{"formula": "VPO4", "sg": "Pnma", "xc": "r²SCAN+U", "EFG V_zz (V) [×10²¹ V/m²]": 9.51, "EFG asymmetry parameter η at the V site": 0.35, "V NQCC (absolute value) [MHz]": 12.0, "position of the highest-frequency peak in the vanadium NQR spectrum [MHz]": 2.53, "EFG V_zz (P) [×10²¹ V/m²]": 0.98, "EFG asymmetry parameter η at the P site": 0.43}
{"formula": "RaCuCmSe3", "sg": "Cmcm", "xc": "r²SCAN+rVV10", "EFG V_zz (Ra) [×10²¹ V/m²]": -4.61, "EFG asymmetry parameter η at the Ra site": 0.22, "EFG V_zz (Cu) [×10²¹ V/m²]": -1.21, "EFG asymmetry parameter η at the Cu site": 0.33, "Cu NQCC (absolute value) [MHz]": 6.45, "position of the highest-frequency peak in the copper NQR spectrum [MHz]": 3.28}
{"formula": "intermetallic YMgNi", "sg": "C2/m", "xc": "r2SCAN", "EFG V_zz (Ni) [×10²¹ V/m²]": -3.85, "EFG asymmetry parameter η at the Ni site": 0.74, "Ni NQCC (absolute value) [MHz]": 15.1, "position of the highest-frequency peak in the nickel NQR spectrum [MHz]": 8.20}
{"formula": "Sr8BiSb3I4", "sg": "R-3m", "xc": "r²SCAN+rVV10", "EFG V_zz (Bi) [×10²¹ V/m²]": 13.6, "EFG asymmetry parameter η at the Bi site": 0.00, "Bi NQCC (absolute value) [MHz]": 138, "position of the highest-frequency peak in the bismuth NQR spectrum [MHz]": 23.1, "EFG V_zz (Sb) [×10²¹ V/m²]": 6.07, "EFG asymmetry parameter η at the Sb site": 0.10}